Simulation summary

At the r2SCAN level, Y2CuSi (P21/m) shows a bulk modulus B0 of 79 GPa. According to r2SCAN+rVV10, monoclinic Tl3Ca2UTe6 (No. 12) has a bulk modulus B0 of 32 GPa. According to r2SCAN, orthorhombic Er6Ni2Sn (No. 71) has a bulk modulus B0 of 64 GPa. According to r2SCAN+rVV10, monoclinic bismuth bromide (No. 12) has a bulk modulus B0 of 12 GPa. According to r2SCAN+U, Ba3Mn2MoO9 (P-3m1) has a bulk modulus B0 of 142 GPa. According to r2SCAN, CaZn2 (Imma) has a bulk modulus B0 of 50 GPa. At the r2SCAN level, orthorhombic LaYGa (No. 62) shows a bulk modulus B0 of 51 GPa. According to r2SCAN+rVV10, triclinic C6H16Cl6N4O4Re (No. 2) has a bulk modulus B0 of 18 GPa. At the r2SCAN level, rhombohedral SrMg(SO4)2 (No. 148) shows a bulk modulus B0 of 64 GPa. At the r2SCAN level, tetragonal Ru2Ir3Zn (No. 123) shows a bulk modulus B0 of 293 GPa. According to r2SCAN, tetragonal LaRhSi3 (No. 107) has a bulk modulus B0 of 122 GPa. At the r2SCAN level, triclinic Ca5Ti2N6 (No. 2) shows a bulk modulus B0 of 96 GPa. At the r2SCAN level, CaAuSi (Imm2) shows a bulk modulus B0 of 84 GPa. According to r2SCAN, Pt4CuAu (P4/mmm) has a bulk modulus B0 of 228 GPa. According to r2SCAN+U, Mn2(BO3)F (Pnma) has a bulk modulus B0 of 118 GPa. According to r2SCAN, Y3MgPd2CuAl2 (Amm2) has a bulk modulus B0 of 87 GPa. At the r2SCAN level, rhombohedral Sc3MoRu4 (No. 166) shows a bulk modulus B0 of 185 GPa. At the r2SCAN level, tetragonal Zr6TiIn (No. 123) shows a bulk modulus B0 of 96 GPa. At the r2SCAN level, orthorhombic rubidium difluoroiodate (No. 29) shows a bulk modulus B0 of 22 GPa. According to r2SCAN, tetragonal Y2NiAl4Ge2 (No. 139) has a bulk modulus B0 of 97 GPa. At the r2SCAN level, InGaF4 (C2/c) shows a bulk modulus B0 of 40 GPa. According to r2SCAN, tetragonal Ti2CoZn2 (No. 139) has a bulk modulus B0 of 119 GPa. At the r2SCAN level, hexagonal Sc3O (No. 182) shows a bulk modulus B0 of 91 GPa. At the r2SCAN level, tetragonal Mg4Cu (No. 87) shows a bulk modulus B0 of 48 GPa.